Calculated properties

Calculations on GaBNAs [P-6m2] with PBE+D4 yield a volume of 15.5 Å³ per atom.